DFT results

trigonal BaO6PtTe (P312, no. 149) / r²SCAN+D3(BJ) / lowest optical phonon at the zone centre (negative if imaginary): 92.89 cm⁻¹ / mean electronic relative permittivity: 4.032 / long-wavelength refractive index (mean over directions): 2.008 / birefringence (extraordinary less ordinary index): -0.334
Ba2IrZnN (P4/mmm) / HISS+SOC / lowest optical phonon at the zone centre (negative if imaginary): 32.68 cm⁻¹
CaHgNi4 (F-43m) / DFT (r2SCAN) (remark: doubtful: the cells may be in different spin or electronic states, so their differences needn't come from the stated change) / lowest optical phonon at the zone centre (negative if imaginary): 95.35 cm⁻¹
HfFe4Pd (F-43m) / DFT (r2SCAN) / lowest optical phonon at the zone centre (negative if imaginary): 120.7 cm⁻¹
tetragonal Ir2RhV (P4/mmm, no. 123), (110)-plane biaxial strain: +1% / PET-OMAD-S (machine-learned potential) / lowest optical phonon at the zone centre (negative if imaginary): 108.3 cm⁻¹
orthorhombic CuSbTe (Pnma, no. 62) / DFT (PBEsol) / lowest optical phonon at the zone centre (negative if imaginary): 29.53 cm⁻¹ / mean lattice thermal conductivity at 300 K: 6.919 W/(m K) / mean lattice thermal conductivity at 300 K with a single isotope of each element: 7.002 W/(m K)
triclinic BaCl4 (P-1, no. 2) / DFT (r2SCAN) / lowest optical phonon at the zone centre (negative if imaginary): 46.05 cm⁻¹ / mean electronic relative permittivity: 3.505 / long-wavelength refractive index (mean over directions): 1.872
tetragonal Ir3SiV2 (P4/mmm, no. 123) / SevenNet-l3i5 (machine-learned potential) / lowest optical phonon at the zone centre (negative if imaginary): 67.80 cm⁻¹
layered hexagonal MgMoN2, ε_biax = +4.5% in the (10-10) plane, all other strains zero / DFT (r2SCAN) / lowest optical phonon at the zone centre (negative if imaginary): 94.89 cm⁻¹ / mean electronic relative permittivity: 11.65 / long-wavelength refractive index (mean over directions): 3.413
tetragonal InNSc2Zn (P4/mmm, no. 123) / hybrid DFT (HSE06) / lowest optical phonon at the zone centre (negative if imaginary): 44.87 cm⁻¹
hexagonal Cu2NiSn2 (P-6m2, no. 187), lattice fixed to that of PdCu2Sn2 / PET-OMat-S (machine-learned potential) / lowest optical phonon at the zone centre (negative if imaginary): 69.33 cm⁻¹
tetragonal Ge2SiSn3 (I-4m2, no. 119) / rev-vdW-DF2 / lowest optical phonon at the zone centre (negative if imaginary): 48.05 cm⁻¹
tetragonal IrTi2V2 (I4/mmm, no. 139) / DFT (PBEsol) / lowest optical phonon at the zone centre (negative if imaginary): 128.5 cm⁻¹ / resistivity from phonons at 300 K (in the basal plane): 24.56 μΩ cm / resistivity from phonons at 300 K (along c): 86.35 μΩ cm / electron-phonon coupling constant λ: 0.602 / electrons' mean free path at 300 K: 3.153 nm
monoclinic GeNa2PbSe4 (Cm, no. 8), ε_biax = +2.25% in the (010) plane, all other strains zero / DFT (PBEsol) / lowest optical phonon at the zone centre (negative if imaginary): 29.04 cm⁻¹
trigonal Cd4SeTe5Zn2 (P3m1, no. 156), (0001)-plane biaxial strain: -1.5% / DFT (PBEsol) / lowest optical phonon at the zone centre (negative if imaginary): 19.66 cm⁻¹
tetragonal B2C2Ca (I4/mcm, no. 140) / DFT (r2SCAN) / lowest optical phonon at the zone centre (negative if imaginary): 210.4 cm⁻¹ / mean lattice thermal conductivity at 300 K: 35.66 W/(m K) / lattice thermal conductivity across the c axis at 300 K: 45.76 W/(m K) / lattice thermal conductivity along the c axis at 300 K: 15.47 W/(m K) / mean lattice thermal conductivity at 300 K with a single isotope of each element: 39.54 W/(m K)